First-principles data

At the r²SCAN level, LiIrB (space group Fddd) shows an energy of formation of -0.57 eV/atom.
According to r²SCAN, TmCu2Si2 (space group I4/mmm) has an energy of formation of -0.61 eV/atom.
At the r²SCAN level, Ta8Rh (space group R-3) shows an energy of formation of -0.14 eV/atom.
According to r2SCAN+rVV10, Fe2IrGa (space group F-43m) has an energy of formation of -0.26 eV/atom.
At the r²SCAN level, Sm2Si2O7 (space group P2_1/c) shows an energy of formation of -3.47 eV/atom.
At the r²SCAN level, 2H-LiTaS2 (space group P63/mmc) shows an energy of formation of -1.45 eV/atom.
According to r²SCAN, ordered Ba0.5Sr0.5O (space group I4_1/amd) has an energy of formation of -2.84 eV/atom.
According to HSEsol, ilmenite-type ZnTiO3 (space group R-3) has an energy of formation of -2.62 eV/atom. When it is measured, the formation enthalpy is -2.681 eV/atom (298 K).